Simulation summary

elementary step *NH₃ + *F → *NH₂ + *HF on the Si-terminated (011) surface of PtSi (b < a < c setting) | RPBE//rev-vdW-DF2 (remark: not checked against measurements) | surface reaction energy ΔE, each adsorbate in its own cell 1.52 eV
the aqueous cleavage of the Hf-O bond of Hf(OH)3-OHf(OH)3 (a cluster model of HfO2) by HF2⁻ with NH4⁺, 3 further explicit waters, etchant at 1 mol/L, its parts already together, an alternative to the lowest path found, a path on which the metal first binds the new group | LC-ωPBE-D3(BJ)/SMD//B3LYP-D4 (remark: this method missed its lab check; the metal has fewer neighbors than in many solids, so may react far more easily than its film; the metal may hold too few waters; ωB97M-V's barriers on metals are below measured ones; forms with a further bridge, which can be much lower, were left out) | ΔG‡ at 25 °C (maximum rise in G from the reactants or any prior minimum) 90.3 kJ/mol
bare Ru(0001), reaction SiH2(NEt2)2 → C8H21N2Si* + H* (by C-H scission; SiH2(NEt2)2 = bis(diethylamino)silane) at a full inhibitor layer of (dimethylamino)trimethylsilane (bound by SiMe3(NMe2) → SiC5H14N* + ½ H2; 1.9 per nm²), 1.57 nm² cell | optB88-vdW//r²SCAN+rVV10 (remark: not checked against measurements; the inhibitors move aside, over an unknown barrier) | reaction energy to the adsorbed products, relative to the separated reactants -0.51 eV
alpha-GaN, Ga on the N site, total magnetization (μB): 2 for q = 0, 1 for q = -1 | HSE06 | mass-weighted lattice relaxation ΔQ between the 0 and -1 charge states 1.83 amu^½ Å | largest shift in atomic position between the relaxed 0 and -1 charge states 0.11 angstrom
dried amorphous SiO2, with strained, exposed Si and 1.4 free OH per nm², surface Si atom (bonded to 3 O, and to C of the adsorbate; 1.3 Å below the adsorbate-free surface's top heavy atom) beside reacted CO (inserted into a surface Si-O bond), coverage 0.69 per nm² | r²SCAN ΔSCF on r²SCAN+rVV10 geometries (remark: its lab check passed, but had no case like this; one small patch, and a learned potential made the glass; the surface is metastable, as it has a lower form; other products may be lower) | BE(Si 2p3/2) relative to E_vac of the surface prior to adsorption (single-line experimental calibration) 108.82 eV | binding energy offset of the silicon 2p3/2 photoemission peak from the substrate's own peak 0.01 eV | Si 2p3/2 XPS shift due to initial-state effects, measured from the substrate's own peak 0.20 eV | final-state (screening) contribution to the Si 2p3/2 binding energy shift from the substrate line -0.19 eV
F-covered Si(110) with one adatom bound to each topmost Si, etch step (*Si)(*SiF)2SiF + HF(g) → (*SiF)2SiF2 + *SiH (HF breaking the Si-Si back bond), simulation cell of 1.25 nm² | r²SCAN+rVV10 | ΔZPE‡ (relative to the adsorbed state) -0.04 eV | ΔE_ZPE of the transition state vs. separated reactants 0.01 eV | ZPE correction to the reactant adsorption energy 0.05 eV | ZPE correction to ΔE_rxn (product relative to separated reactants) 0.02 eV
SrPd5 in P6/mmm, (10-10) top surface, current in that plane and perpendicular to [0001], single crystal with fully diffuse surfaces | r²SCAN + a Boltzmann size-effect model (remark: not checked against measurements; its bulk resistivity comes from a calculation that missed its lab check) | resistivity of a 5 nm wide square wire at 295 K 45.3 μΩ cm | resistivity of a 10 nm wide square wire at 295 K 33.6 μΩ cm | resistivity of a 20 nm wide square wire at 295 K 27.6 μΩ cm
cubic TiN in Fm3̄m, cubic, unsupported 0.21-nm-thick nanosheet with (100) faces, made, conduction along [011] at 300 K, thickness of 1 atomic plane | PBEsol on rescaled r²SCAN geometries (remark: not checked against measurements) | width-normalized ballistic conductance 3.69 G₀/nm | ballistic conductance per unit area 1.36 ×10¹⁵ S/m² | specific ballistic conductance (G/A) divided by its bulk value 1.07 | conductivity ratio σ/σ_bulk assuming equal, constant relaxation times 0.641 | ratio of majority-spin to total ballistic conductance 86 %